Computed values

HfO2 (space group Pca21), Si on Hf's site next to interstitial O, charge +2, at a 3-fold site of O, C1 symmetry, atom: the defect's Si, with 5 O as neighbours
functional: r2SCAN
maximum eigenvalue of the atom's 3×3 on-site Hessian block (all other atoms frozen): 44.9 eV/Å²
on-site IFC (intermediate axis, other atoms fixed): 38.7 eV/Å²
self-force constant along the softest principal axis with the rest of the lattice frozen: 25.1 eV/Å²

normal La-O bond near the interface of a-La₂O₃ on a-HfO₂, 0.9 Å into the amorphous HfO2 from interface 1, total charge 0, reaction: La-O + H2 → La-H + H-O
functional: RPBE + transition-state theory with a kT/h prefactor
remark: one path at one site in one model; the H2 is bound to the site; not checked against measurements
log10 of the ZPE-corrected forward rate constant in s⁻¹ at 125 °C: 7.6
log10 of the ZPE-corrected forward rate constant in s⁻¹ at 400 °C: 10.0
log10 kr (s⁻¹, ZPE-corrected, T = 125 °C): 10.6
log10 kr (s⁻¹, ZPE-corrected, T = 400 °C): 11.8

V_O near the Al₂O₃/GaAs(001) interface (As-terminated GaAs), 4.7 Å into the amorphous Al₂O₃ from interface 1, the upper (001) face of GaAs terminated in arsenic, at a site bonded to 2 aluminum atoms
functional: r2SCAN
remark: one site in one model; a lower structure may be missing; the same calculation in HSE06 missed its lab check
effective correlation energy U_eff at charge state +1: -0.67 eV

N on As's site with added H near the interface of Al2O3 on As-terminated In0.5Ga0.5As(001), 3.8 Å deep in In₀.₅Ga₀.₅As, interface 1, top As-terminated In₀.₅Ga₀.₅As(001)/Al₂O₃ interface
functional: HISS
remark: one site in one model; shallow levels aren't counted; includes a wider rearrangement of the stack
stable charge state q at EF = EV (In₀.₅Ga₀.₅As): 1 e
equilibrium charge state with EF at the conduction band edge of In₀.₅Ga₀.₅As: -1 e

gas-phase ligand exchange Al(CH3CH(CH3)O)(CH3)2 + Ga(CH3)3 → Al(CH3)3 + Ga(CH3CH(CH3)O)(CH3)2
functional: CCSD(T)//ωB97X-D3(BJ)
remark: not checked against measurements
enthalpy change of the reaction at 298 K: 56.6 kJ mol⁻¹

the reactant complex of the gas-phase oxidative addition Rh(C2H4)(acac) + H2S → RhH(C2H4)(acac)(SH), singlet; acac: acetylacetonate
functional: r²SCAN-D4//ωB97X-D3(BJ)
remark: not checked against measurements
relative enthalpy ΔH at 298 K (isolated reactants taken as zero): -141.1 kJ mol⁻¹

near-interfacial V_O in an amorphous HfO₂/Al₂O₃ bilayer, both layers amorphous, z = 1.9 Å into a-HfO₂ (z = 0 at interface 1), bonding neighbors: 3 Hf
functional: HISS
remark: one site in one model; the defect moves or rebonds away from this site; a lower structure may be missing; the same calculation in HSE06 missed its lab check
(+2/-2) charge transition level above the a-HfO₂ VBM: 5.26 eV

the reaction Al(CH3CH(CH2)CH3)(Cp)* → Al(Cp)* + CH3CH(CH2)CH3* on Al-terminated Ni2Al3(10-11)
functional: rev-vdW-DF2
remark: this method puts whole depositions too far uphill
ΔE_rxn (species adsorbed separately): -0.38 eV

TiN(111), with a full layer of NH in the places of the next N, C atom (in C4H10AlO; bonded to 3 H and Al) of the adsorbed product of the step N-H* + AlMe2(OiPr) → N-AlMe(OiPr)* + CH4, coverage 1.08 per nm²
functional: RPBE ΔSCF on r²SCAN+rVV10 geometries
remark: not checked against measurements; an idealized termination; the product may have lower forms; the hole is probably overscreened in this small cell
C 1s CLS (reference: C bonded to 3 H and Al in gas-phase Al(CH3)2(OiPr), work function φ of the adsorbate-free surface added): -2.99 eV

a-In–Ga–Zn–O with cation ratio In:Ga:Zn = 2:3:1, O atom (bonded to 2 In and 1 Ga; 2.49 Å from the defect) at an O vacancy (charge +2; the missing O was bonded to 1 In, 2 Ga and 1 Zn; nearest metals Zn at 2.2 Å, Ga at 2.3 Å, Ga at 2.3 Å, In at 2.5 Å and Ga at 3.3 Å)
functional: r2SCAN
remark: such values missed their lab check; a learned potential made the glass; includes a lasting rearrangement of the glass
oxygen-17 quadrupolar coupling C_Q: 4.72 MHz
η (EFG): 0.31

free-standing 6-cation-layer (100) slab of body-centred tetragonal P42/mnm ZnO, orientation referred to a 5.5 Å × 5.5 Å × 3.3 Å cell, 2×1 periodic cell, after adsorption of 2 HF per 36 Å² on each face
functional: r²SCAN+rVV10
remark: not checked against measurements; sensitive to the arrangement of H
absolute vacuum-level difference between the two surfaces: 0.00 eV
ionisation energy minus that of the adsorbate-free film (taken from the bulk valence band edge, mean of both sides): 1.01 eV

ceria (CeO₂) (space group Fm-3m, cubic), Fe interstitial defect, atoms exchanged with reservoirs of the pure elements
functional: r²SCAN with HSE06 band edges
remark: a lower state may be missing; not checked against measurements
formation energy (EF = Eg/2): 0.74 eV
preferred defect charge q with the electron chemical potential at mid-gap: 2 e

short-circuited capacitor of (100)-oriented tetragonal HfO₂ (space group P42/nmc) with (110)-oriented platinum electrodes, 8 cation planes thick, clamped to the polar phase's lattice, pseudocubic indices, fourfold axis in the plane along the polar phase's long axis, fcc Pt strained to fit the film, abrupt single-domain model, planes counted from an interface, mean of both sides
functional: r²SCAN+rVV10
remark: not checked against measurements; the electrode is strained by up to 6.2%; the film didn't stay uniform, so its phase and any polarization are only the starting ones; an electrode reconstructed
electronic density of states D(EF) in cation layer 1: 0.044 per eV per cation
electronic density of states D(EF) in cation layer 2: 0.00295 per eV per cation
electronic density of states D(EF) in cation layer 3: 0.00028 per eV per cation
electronic density of states D(EF) in cation layer 4: 2.6e-05 per eV per cation

shorted capacitor of polar (Pca21) Hf0.5Zr0.5O2 (001) on Ti-ended TiN(111) and under Mo(110), 8 cation planes thick, ordered alloy, rock-salt TiN and bcc Mo strained to fit the film, abrupt single-domain model, polarization counted from cubic fluorite, polarized toward the top interface, at the interface that the polarization points away from
functional: r²SCAN+rVV10
remark: not checked against measurements
height of the first electrode layer above the film's outermost cations: 2.79 Å
rumpling of the electrode's first atomic plane: 0.16 Å
net Bader charge on the half of the electrode adjacent to the interface: 6.18 e/nm²
mean Bader charge q_Bader of the film's outermost O: -1.40 e
greatest out-of-plane protrusion of the film's O atoms past its interfacial cation layer: 1.69 Å

hexagonal MoP (space group P-6m2, hexagonal), vacancy-mediated Si diffusion, substitutional on the P site, paired with V_P
functional: PBEsol on r²SCAN geometries
remark: the same calculation in r2SCAN missed its lab check
extrinsic diffusion activation energy (fixed vacancy concentration): 1.94 eV

zinc-blende ZnS (space group F-43m, cubic), Na-Na pair (Na_Zn–Na_Zn), lowest-energy structure taken separately for each charge
functional: HSE06
remark: the pair may not be bound; not checked against measurements
(2-/0) level relative to the valence band maximum: 1.04 eV
∂(ε(0/-2) − E_VBM)/∂P: 5 meV/GPa
∂(E_CBM − ε(0/-2))/∂P: 58 meV/GPa

diamond-cubic Ge (space group Fd-3m, cubic), Al-P pair (Al_Ge–P_Ge), at the measured lattice, charge 0, C3v symmetry, local vibrational mode: the 2nd highest of 3, 2-fold degenerate
functional: RPBE
ω_harm (64-site cell, 1 k-point): 375 1/cm

β-Ga2O3 (space group C2/m), Si on Ga's site next to interstitial O, charge +1, at a 4-fold site of Ga and a 3-fold site of O, Cs symmetry, local vibrational mode: the 4th highest of 5, shared by the defect's Si and O
functional: r2SCAN
kinetic energy distribution (KED) fraction for the Si atom in the defect: 0.33
normalized kinetic energy distribution (KED) weight in the mode for a neighboring O atom 1.64 Å away from the defect's Si: 0.29
kinetic energy distribution (KED) fraction for the O atom in the defect: 0.24
fractional contribution to the mode's kinetic energy from the larger contributor of 2 oxygen atoms 1.63 Å from the defect's silicon: 0.04
kinetic energy distribution (KED) fraction for the more weakly contributing of 2 O atoms located 1.63 Å from the defect Si: 0.03

WZ Zn₀.₆₇Mg₀.₃₃O(0001) between W-terminated WN(0001) plates with no voltage across them, 8 cation planes thick, ordered alloy with zigzag chains of the rarer cation, NiAs-type WN strained to fit the film, single domain, planes counted from the interface that the polarization points away from
functional: r²SCAN+rVV10
remark: not checked against measurements; an interface reacted
electronic density of states D(EF) in cation layer 7: 0.018 per eV per cation
electronic density of states D(EF) in cation layer 8: 0.058 per eV per cation

cubic Mg₃CdTe₄ (space group P-43m, cubic), Er on the Cd site, ordered alloy
functional: HSE06
remark: this method missed its lab check
most positive stable charge state: 1 e
lowest thermodynamically stable charge state: 0.00 e

distorted cubic TaN(100) without adsorbates, Si atom (bonded to H and 3 Cl, and to Ta of the surface) of intact adsorbed SiHCl3, surface coverage 0.65 nm⁻²
functional: RPBE ΔSCF on r²SCAN+rVV10 geometries
remark: not checked against measurements; the thin slab distorts; the surface is metastable, as it has a lower form; partly dissociated, with a bond stretched by over 18%; the slab is probably too thin, so it may be 0.4 eV off; at best metastable, as a reacted form is lower
vacuum-referenced Si 2p3/2 BE shift (WF of the adsorbate-free surface added) from Si coordinated to H and 3 Cl in SiHCl₃ vapor: -4.92 eV

near-interfacial V_O in an amorphous Al₂O₃/SiO₂ bilayer, both layers amorphous, 6.1 Å into the amorphous SiO2 from interface 1, total charge 0, reaction: among the atoms of Si-Si + HF, a step that breaks F-H and forms Si-H and Si-F
functional: HISS
remark: one path at one site in one model; may include a change elsewhere in the stack; the reactants have a lower arrangement; not checked against measurements
ΔE = E_final − E_initial: -4.47 eV

one F atom replacing one O atom in amorphous In-Zn oxide (In:Zn atomic ratio 1:2)
functional: HSE06
remark: a learned potential made the glass; not checked against measurements; a lower hop is often missed; one hop doesn't show how mobile it is
std. dev. over sites of the minimum single-hop F migration energy, charge state +1: 0.70 eV

half-cell reaction [Cr(NH₃)(H₂O)₅]³⁺(aq) + e⁻ ⇌ [Cr(NH₃)(H₂O)₅]²⁺(aq)
functional: PBE0-D3(BJ)/SMD//B3LYP-D4 with no outer waters and a literature proton hydration energy
remark: the same calculation in ωB97M-V/SMD missed its lab check; the method's mean absolute error on like measurements is 0.38 V
standard electrode potential vs SHE: 0.23 V

clean rutile TiO₂(110), ordered monolayer of the carboxylic acid C8H8O2 (R-COOH → RCOO* + H*, R = benzyl, H* on a surface anion)
functional: rev-vdW-DF2
remark: not checked against measurements; sensitive to the slab's thickness; a small difference, which magnifies errors; at one density or more, not every molecule is bonded to the surface; at one density or more, protons moved, so the layer isn't quite the equation's product
incremental reaction energy per added molecule (3.49 → 5.23 nm⁻², negative if exothermic): -0.6 eV

GeH₄ on clean InP(110), non-dissociative adsorption, θ = 0.68 nm⁻²
functional: r²SCAN+rVV10
shortest bond length between an H atom of the adsorbate and an In atom of the surface: 2.30 Å
largest Δd(Ge-H) on adsorption: 0.029 Å

otherwise clean Ge(001) 2×1 surface with one substitutional Ga atom dimerised with the first atom, reaction Cl* + H* → HCl(g) (recombinative desorption) at neighbouring atoms of two dimers in one row (Ge-Cl and Ge-H), 2.56 nm² surface cell
functional: HSE06-D3(BJ)//r²SCAN+rVV10
remark: not checked against measurements
reaction energy to the separated products: 1.85 eV
surface reaction energy excluding product desorption: 1.77 eV
energy required to desorb the gaseous product: 0.07 eV

solid Tb(thd)3(C7H10N2) (C7H10N2 has SMILES CN(C)c1ccncc1), molecular crystal structure, sp. gr. P21, primitive cell containing 2 f.u.
functional: r²SCAN-D4//rev-vdW-DF2
remark: the same calculation in rev-vdW-DF2 missed its lab check on differences between like compounds
static sublimation energy without vibrational contributions: 187.8 kJ mol⁻¹
approximate solid-to-gas enthalpy change at 298 K (static energy change − 2RT): 182.8 kJ mol⁻¹
static sublimation energy (D4 dispersion term only): 142.3 kJ mol⁻¹

α-Al2O3 (space group R-3c), C on Al's site next to Mg on Al's site, charge +3, C1 symmetry, local vibrational mode: the 3rd highest of 3, mostly of atoms other than the defect's C
functional: HSE06 at r²SCAN's lattice
remark: its lab check passed, but had no case like this; the ground state's spin is unsure
harmonic vibrational frequency: 1087 1/cm

amorphous Ga-Zn oxide (Ga:Zn = 1:1), Zn atom (bonded to 4 O; to 5 O without the defect; 2.35 Å from the defect) at an O vacancy (charge 0; the missing O was bonded to 2 Ga and 2 Zn; nearest metals Ga at 1.2 Å, Ga at 1.6 Å, Zn at 2.4 Å, Zn at 2.4 Å and Zn at 3.4 Å)
functional: r2SCAN
remark: not checked against measurements; a learned potential made the glass; with the core hole its sign may differ
Zn 1s BE shift (initial state only) vs. mean Zn BE of the defect-free film: 0.09 eV
initial-state zinc 1s core-electron binding energy minus that of the same atom without the defect: 0.31 eV

N2 adsorbed on Mo(110) precovered with 2.3 (EtCp) per nm², 1.75 nm² cell
functional: r²SCAN+rVV10//rev-vdW-DF2
remark: the same calculation in rev-vdW-DF2 missed its lab check on clean surfaces; the clean surface's cell may differ in width
adsorption energy penalty vs. the clean surface (positive = weaker binding): 0.21 eV

Si(111), with one OH on each top Si atom, ordered monolayer of the aminosilane C16H37NSi (O-H* + R-SiMe2(NMe2) → O-SiMe2R* + HNMe2, R = dodecyl), molecules packed at 3.13 per nm², 2 to a cell
functional: rev-vdW-DF2
remark: not checked against measurements; includes a rearrangement of the surface
grafting energy per molecule from the vapour onto the ungrafted surface (favourable when negative): -1.28 eV
area-normalised energy of reaction between the uncoated substrate and the vapour (negative when exothermic): -4.0 eV/nm²